HfNbTe4 (space group P-3m1, trigonal), aluminum substituting for niobium, 1 in 4
functional: MACE-MPA-0 (machine-learned potential)
remark: doubtful: it includes the strain energy of another functional's geometry
substitutional energy: 0.89 eV

Fe5CoGe6 (space group P2/m, monoclinic), tin substituting for germanium (next to 2 Co and 4 Fe), 1 in 12
functional: MACE-MPA-0 (machine-learned potential)
substitutional energy: 0.70 eV

Al8PAs6Sb (space group Pmm2, orthorhombic), tin substituting for phosphorus, 1 in 4
functional: PBEsol
substitutional energy: 2.29 eV

skippenite (Bi2Se2Te), ruthenium substituting for bismuth, 1 in 14
functional: MACE-MPA-0 (machine-learned potential)
remark: doubtful: it includes the strain energy of another functional's geometry
substitutional energy: 1.20 eV